Simulation summary

Task: estimate the LDA (VWN) result for Ge2AlTaO6 (No. 146).
Answer: hole effective mass (harmonic mean over directions) 0.592 mₑ

Task: estimate the DFT (LDA) result for PbMn2Br6 (No. 12) (remark: doubtful).
Answer: hole effective mass (harmonic mean over directions) 1.137 mₑ

Q: What does DFT (LDA) give for MgMn2Cl6 (C2/m) (remark: not the ground state; doubtful)?
A: The hole effective mass (harmonic mean over directions) is 2.918 mₑ.

Q: What does DFT-PBEsol give for KScTi2O6 (No. 15)?
A: The hole effective mass (harmonic mean over directions) is 2.615 mₑ, the VRH shear modulus G is 25.32 GPa, the aggregate Young's modulus Y (VRH) is 66.97 GPa, the VRH Poisson's ratio is 0.322 and the longitudinal sound velocity vl (polycrystalline) is 5.750 km/s.

Q: What does r2SCAN+SOC give for Mg2SeTe (P4/mmm)?
A: The hole effective mass (harmonic mean over directions) is 0.352 mₑ.

Task: estimate the r2SCAN+D3(BJ) result for a 2D form of Sn3ZnO4 (No. 38) (3 layers).
Answer: hole effective mass (harmonic mean over directions) 1.161 mₑ

Task: estimate the DFT-r2SCAN result for Pd2SnPbF12 (No. 166).
Answer: hole effective mass (harmonic mean over directions) 3.715 mₑ

Q: What does TM give for NaLiScSbS4 (No. 10)?
A: The hole effective mass (harmonic mean over directions) is 0.320 mₑ and the excess enthalpy over a mechanical mixture of P2/m Na2ScSbS4 and P2/m Li2ScSbS4 is 0.284 meV per atom.

Task: estimate the TASK result for ScGaSi2O7 (No. 5).
Answer: hole effective mass (harmonic mean over directions) 2.420 mₑ

Q: What does MS1 give for Ag2TeS2Se (No. 36)?
A: The hole effective mass (harmonic mean over directions) is 1.019 mₑ.

Task: estimate the BEEF-vdW result for LiAlSe2 (No. 122).
Answer: hole effective mass (harmonic mean over directions) 0.606 mₑ

Q: What does DFT (LDA) give for Sr5N2S2 (No. 12)?
A: The hole effective mass (harmonic mean over directions) is 2.060 mₑ.